[r2SCAN] Ca₂NdTaO₆ (calcium neodymium tantalum oxide) (space group #7): volume per atom = 13.4 A^3/atom
[r²SCAN, against HSE06's band edges] wadeite (K₂ZrSi₃O₉), oxygen vacancy: depth of the donor charge transition level from the CBM = 3.70 eV, ionization energy of the deepest defect level, measured from the nearer band edge = 2.98 eV
[r2SCAN] intermetallic NdPtAl₃ (space group #107): volume per atom = 19.8 A^3/atom
[r2SCAN] GeSiS₄(100) slab (space group #82): E_surf = 0.47 J/m^2
[the study of adsorption in HSE06 (starting from r²SCAN's structures)] beta-Ga2O3 (space group C2/m), (100) surface: OH adsorption energy (HSE06) = 2.49 eV
[r2SCAN] Lu₁₂Ta₃MoO₂₈ (lutetium tantalum molybdenum oxide) (space group #1): shear elastic modulus = 89 GPa, Young's modulus E = 224 GPa
[r2SCAN] La₁₂Y₁₁BiO₂₄(O₂)₁₂ (space group #8): magnetic moment per atom = 0.00 μ_B/atom
[r²SCAN+rVV10] PbLa₂Te₄ (lead lanthanum telluride) (space group #122): enthalpy of formation = -1.46 eV per atom
[r2SCAN] Pr5Si3 (space group I4/mcm): enthalpy of formation = -0.65 eV per atom
[r2SCAN] intermetallic YTh₃₁ (space group #221): enthalpy of formation = 0.01 eV per atom
[r²SCAN+U] Ca24Co5ScO36 (space group P-3) (remark: the magnetic order is undecided): magnetic moment per atom = 0.09 μ_B/atom
[r2SCAN] intermetallic Mg₂ZrSn (space group #123): density = 5.07 g/cc, energy above the convex hull of competing phases = 13 meV/atom, atomisation energy per atom = 3.40 eV per atom, DOS at EF = 0.38 per eV per atom
[r²SCAN+U, scaled to measurement] Mg₂TeO₅ (space group #63) (remark: relaxed in a mixed state, so perhaps too high): r²SCAN+U emission energy Eem of Mn²⁺ = 1.93 eV
[r2SCAN] Zr₃₀PtSn₁₈Si₅ (zirconium platinum tin silicide) (space group #166): magnetic moment per atom = 0.00 μ_B/atom
[r2SCAN] Ga₃O₃(PO₄) (space group #160), (314̄2)-oriented surface (remark: may be polar): E_surf = 1.55 J/m^2
[the study of adsorption in HSE06 (starting from r²SCAN+rVV10's structures)] InSb₂Se₃(0001) slab (space group #164): ΔE_O* (HSE06) = 2.66 eV, ΔE_S* (HSE06) = 1.78 eV, oxygen adsorption energy minus sulfur adsorption energy with the HSE06 hybrid functional = 0.88 eV
[r2SCAN] ScMn4Al8 (space group I4/mmm): shear elastic modulus = 84 GPa, Young's modulus E = 197 GPa
[the study of a defect (r²SCAN, against HSE06's band edges)] TaNbO₅ (tantalum niobium oxide) (space group #62), copper interstitial defect: E_f(defect) at EF = (EV + EC)/2 for the most favorable chemical potentials = -0.69 eV, ΔEf of the interstitial (EF at mid-gap, μ of the pure element) = -0.69 eV
[r2SCAN] TaSi (space group Immm): shear elastic modulus = 113 GPa, Young's modulus E = 283 GPa
[HSE06] potassium dimolybdate (space group #2): theoretical direct gap Eg^dir = 4.78 eV
[r2SCAN] Hf₄CO (space group #14), gallium interstitial defect: Ga–host binding energy for a single guest atom = -2.03 eV, volume change on inserting one Ga atom = 13.8 Å3, net spin moment change of the simulation cell after inserting one gallium atom = 0.00 μ_B
[the study of a defect (r²SCAN+rVV10, against HSE06's band edges)] C₁₈F₁₆ (space group #2), boron dopant on a carbon site: E_f(defect) at EF = (EV + EC)/2 for the most favorable chemical potentials = 1.25 eV
[r²SCAN+U] In₃CrF₆ (indium chromium fluoride) (space group #31) (remark: the magnetic order is undecided): magnetic moment per atom = 0.30 μ_B/atom
[r2SCAN] LiCa₂NiN₂ (lithium calcium nickel nitride) (space group #47): enthalpy of formation = -0.78 eV per atom
[r²SCAN+rVV10] Ga₂TeS₅ (space group #1): B0 = 24 GPa
[r2SCAN] MnGe2Se4 (space group Pnma), (100) surface: E_vac − E_VBM = 4.99 eV
[r²SCAN+U] double perovskite barium manganese tungstate: enthalpy of formation = -2.79 eV per atom
[LDA] intermetallic TcAl₆ (space group #63), elements: metals: energy cost of the most favourable interchange of two atoms of different species = 1.80 eV
[r²SCAN, against HSE06's band edges] HfGeO4 (space group I41/a), Fe on Ge's site: depth of the donor charge transition level from the CBM = 5.01 eV, acceptor charge transition level referenced to the VBM = 1.92 eV, peak emission energy Eem of the defect = 3.19 eV, classical capture barrier = 2.30 eV
[r²SCAN+rVV10] Ag₃SnTe₃ (silver tin telluride) (space group #148), (0001)-oriented surface: E_surf = 0.41 J/m^2
[r2SCAN] Sr₂Si₅N₈ (space group #9): enthalpy of formation = -1.38 eV per atom
[r2SCAN] Cu₇Si (copper silicide) (space group #225): γ (most stable face and termination) = 1.26 J/m^2, work function of the most stable termination of the lowest-energy surface = 4.85 eV